{"compound": "Zn₂SiS₄", "space_group": "I-42m", "method": "r2SCANh", "static dielectric constant ε0": 7.8}
{"compound": "ZnMnSi₂O₆", "space_group": "P2₁/c", "system": "temperature: 300", "method": "DFT-HSE06", "proportion of heat-carrying phonon scattering due to 4-phonon interactions at room temperature (Peierls-Boltzmann equation, HSE06 hybrid functional) [%]": 10.1, "phonon mean-free-path at a normalised accumulated thermal conductivity of 0.5 at room temperature (Peierls–Boltzmann equation, HSE06) [nm]": 7.2}
{"compound": "calcium iridium oxide (Ca₂IrO₄)", "space_group": "P-62m", "method": "DFT-r2SCAN", "remark": "the magnetic order is undecided", "magnetization M [μ_B/atom]": 0.05}
{"compound": "Na2Pb(BO3)2", "space_group": "R-3", "method": "DFT-r2SCAN", "magnetization M [μ_B/atom]": 0.00}